Calculated properties

Within PBEsol, rubidium potassium mercury oxide (RbK3Hg2O4) (Amm2, orthorhombic) is found to have a calculated band gap Eg of 2.1 eV.
Within PBE+D3(BJ), a sheet of Mg4H2O5 (P-3m1) (2 layers) is found to have a calculated band gap Eg of 2.6 eV.